{"compound": "bulk LaF3", "space_group": "P-3c1", "system": "etch reaction LaF3(s) + 3 Htfac(g) → La(tfac)3(g) + 3 HF(g) (tfac = trifluoroacetylacetonate)", "method": "r2SCAN+rVV10", "ΔE_overall per atom removed [eV]": 3.71}